DFT results

Cs6GaSb3 in P21/m, (10-1) face, terminated by Cs over Cs and Ga by r²SCAN+rVV10 => surface formation energy 0.35 J/m^2
stannite CuZn2GaSe4, gallium vacancy (V_{Ga}) by r²SCAN with HSE06 band edges (remark: further charges may be stable) => no. of unpaired electrons for defect charge +2 1, no. of unpaired electrons for defect charge 0 1, no. of unpaired electrons for defect charge -1 0.00, no. of unpaired electrons for defect charge -2 1, no. of unpaired electrons for defect charge -3 0.00
zinc-blende GaAs in F-43m, Mg on Ga's site next to Sn on Ga's site by HSE => Eb (> 0 is attractive) for Fermi energy at the valence band edge 0.28 eV, Eb (> 0 is attractive) for Fermi energy at mid-gap 0.28 eV, Eb (> 0 is attractive) for Fermi energy at the conduction band edge 0.28 eV, Eb (> 0 is attractive) for neutral defects 1.63 eV
Ta2Se3S in P-1 by r²SCAN+rVV10 => total DOS at the Fermi energy calculated with SOC 0.51 per eV per atom